DFT results

Calculations on LiGeNbO<sub>5</sub> (Pnma) with HSE06 hybrid DFT yield a calculated minimum vertical gap between the valence and conduction bands of 5.43 eV and a calculated fundamental gap including spin–orbit effects of 5.25 eV.

With GW (G₀W₀@r²SCAN), we obtain for Cr2SiO4 (Fddd) a calculated minimum vertical gap between the valence and conduction bands of 4.04 eV, a calculated fundamental gap including spin–orbit effects of 3.98 eV, a quasiparticle renormalization factor Z at the VBM of 0.71 and a renormalisation factor Z at the conduction-band minimum of 0.73.

Calculations on BaFeSi<sub>4</sub>O<sub>10</sub> (P4/nmm) with r²SCAN+U yield a calculated minimum vertical gap between the valence and conduction bands of 3.69 eV.

With HSE06 hybrid DFT, we obtain for Na<sub>2</sub>(NH<sub>3</sub>)<sub>8</sub>P<sub>3</sub>H<sub>3</sub> (P2<sub>1</sub>/m) a calculated minimum vertical gap between the valence and conduction bands of 3.40 eV and a calculated fundamental gap including spin–orbit effects of 3.36 eV.

Calculations on NaScSn<sub>2</sub>F<sub>8</sub> (P-1) with HSE06 hybrid DFT yield a calculated minimum vertical gap between the valence and conduction bands of 5.41 eV, a calculated fundamental gap including spin–orbit effects of 5.20 eV and a calculated minimum direct band gap with spin-orbit coupling of 5.39 eV.

With HSE06 hybrid DFT, we obtain for CaMg<sub>3</sub>Br<sub>8</sub> (R-3m) a calculated minimum vertical gap between the valence and conduction bands of 5.37 eV, a calculated fundamental gap including spin–orbit effects of 5.23 eV and a calculated minimum direct band gap with spin-orbit coupling of 5.23 eV.

With HSE06 hybrid DFT, we obtain for ZnGeAsP (Cc) a calculated minimum vertical gap between the valence and conduction bands of 1.68 eV and a calculated fundamental gap including spin–orbit effects of 1.58 eV.

Calculations on Cm(OH)<sub>2</sub>Cl (P2<sub>1</sub>/m) with HSE06 hybrid DFT yield a calculated minimum vertical gap between the valence and conduction bands of 6.49 eV and a calculated fundamental gap including spin–orbit effects of 5.75 eV.

With HSE06 hybrid DFT, we obtain for Ba<sub>5</sub>Ga<sub>6</sub>F<sub>2</sub> (P-3c1) a calculated minimum vertical gap between the valence and conduction bands of 1.00 eV and a calculated fundamental gap including spin–orbit effects of 0.88 eV.

With HSE06 hybrid DFT, we obtain for double perovskite Sr<sub>2</sub>EuRuO<sub>6</sub> a calculated minimum vertical gap between the valence and conduction bands of 2.52 eV.

Calculations on Eu3UO7 (P-1) with HSE06 hybrid DFT yield a calculated minimum vertical gap between the valence and conduction bands of 0.11 eV.

With HSE06 hybrid DFT, we obtain for C<sub>14</sub>H<sub>19</sub>NO<sub>3</sub>S (P-1) a calculated minimum vertical gap between the valence and conduction bands of 4.89 eV and a calculated fundamental gap including spin–orbit effects of 4.89 eV.

Calculations on Rb2CaCrCl6 (I4/mmm) with r²SCAN+U+rVV10 yield a calculated minimum vertical gap between the valence and conduction bands of 1.41 eV.

With HSE06 hybrid DFT, we obtain for Mn<sub>3</sub>TeO<sub>8</sub> (Cmc2<sub>1</sub>) a calculated minimum vertical gap between the valence and conduction bands of 2.72 eV and a calculated fundamental gap including spin–orbit effects of 2.71 eV.

Calculations on CaMo<sub>2</sub>O<sub>4</sub> (Pnma) with HSE06 hybrid DFT yield a calculated minimum vertical gap between the valence and conduction bands of 2.89 eV.

With HSE06 hybrid DFT, we obtain for Cs<sub>2</sub>NaGdP<sub>2</sub> (Ibam) a calculated minimum vertical gap between the valence and conduction bands of 1.97 eV.

With HSE06 hybrid DFT, we obtain for Ag<sub>3</sub>Mo<sub>3</sub>O<sub>9</sub>(AsO<sub>4</sub>) (P-1) a calculated minimum vertical gap between the valence and conduction bands of 2.84 eV and a calculated fundamental gap including spin–orbit effects of 2.78 eV.

Calculations on Mg<sub>2</sub>Sc<sub>3</sub>TiS<sub>8</sub> (R-3m) with HSE06 hybrid DFT yield a calculated minimum vertical gap between the valence and conduction bands of 2.10 eV.

Calculations on Ba2BiRuO6 (P63/mmc) with HSE06 hybrid DFT yield a calculated minimum vertical gap between the valence and conduction bands of 0.87 eV.

Calculations on ZnNiAs<sub>2</sub>O<sub>7</sub> (P2<sub>1</sub>/c) with r²SCAN+U yield a calculated minimum vertical gap between the valence and conduction bands of 3.11 eV.

With HSE06 hybrid DFT, we obtain for Pd(NO3)2 (P21/c) a calculated minimum vertical gap between the valence and conduction bands of 3.54 eV and a calculated fundamental gap including spin–orbit effects of 3.53 eV.

With HSE06 hybrid DFT, we obtain for Na<sub>2</sub>SiO<sub>2</sub>(OH)<sub>2</sub>·4H<sub>2</sub>O (P-1) a calculated minimum vertical gap between the valence and conduction bands of 6.49 eV and a calculated fundamental gap including spin–orbit effects of 6.41 eV.

With HSE06 hybrid DFT, we obtain for RbCu<sub>2</sub>Br<sub>2</sub>Cl (Cmcm) a calculated minimum vertical gap between the valence and conduction bands of 3.48 eV and a calculated fundamental gap including spin–orbit effects of 3.47 eV.

Calculations on pentahydroborite (CaB<sub>2</sub>O(OH)<sub>6</sub>·2H<sub>2</sub>O) with GW (G₀W₀@r²SCAN) yield a calculated minimum vertical gap between the valence and conduction bands of 9.06 eV, a quasiparticle renormalization factor Z at the VBM of 0.82 and a renormalisation factor Z at the conduction-band minimum of 0.88.

Calculations on CaGeF<sub>6</sub> (P312) with HSE06 hybrid DFT yield a calculated minimum vertical gap between the valence and conduction bands of 8.96 eV and a calculated fundamental gap including spin–orbit effects of 8.92 eV.

With r2SCAN meta-GGA, we obtain for Ho<sub>2</sub>ReO<sub>5</sub> (I4/m) (remark: 4f levels left out) a calculated minimum vertical gap between the valence and conduction bands of 1.33 eV, a calculated fundamental gap including spin–orbit effects of 1.16 eV and a calculated minimum direct band gap with spin-orbit coupling of 1.21 eV.

Calculations on Cs2LaBiSe4 (P2/m) with HSE06 hybrid DFT yield a calculated minimum vertical gap between the valence and conduction bands of 2.58 eV, a calculated fundamental gap including spin–orbit effects of 1.82 eV and a calculated minimum direct band gap with spin-orbit coupling of 2.04 eV.

Calculations on Na<sub>3</sub>Cd<sub>2</sub>SbS<sub>6</sub> (C2/m) with HSE06 hybrid DFT yield a calculated minimum vertical gap between the valence and conduction bands of 1.76 eV, a calculated fundamental gap including spin–orbit effects of 1.65 eV and a calculated minimum direct band gap with spin-orbit coupling of 1.77 eV.

Calculations on Co2(SeO3)F2 (Pnma) with HSE06 hybrid DFT yield a calculated minimum vertical gap between the valence and conduction bands of 4.89 eV.

Calculations on SrMnS<sub>2</sub> (Cmcm) with HSE06 hybrid DFT yield a calculated minimum vertical gap between the valence and conduction bands of 3.18 eV.

With r²SCAN+U+rVV10, we obtain for CsMnICl<sub>6</sub> (C2) a calculated minimum vertical gap between the valence and conduction bands of 0.67 eV and a calculated fundamental gap including spin–orbit effects of 0.58 eV.

With r²SCAN+U, we obtain for NiTiO3 (P1) a calculated minimum vertical gap between the valence and conduction bands of 1.98 eV.